Computed values

With r²SCAN, we obtain for an O atom (neighbours Ga at 1.83 Å (which has 4 O), Zn at 1.91 Å (3 O), In at 2.14 Å (6 O)) in reduced-density amorphous InGaZnO₄ (ρ = 5.24 g cm⁻³) (sample 3, generated by quenching, no defect introduced) (remark: not checked against measurements; a learned potential made the glass) an O 1s BE shift (initial state only) vs. mean O BE of the defect-free film of 0.03 eV.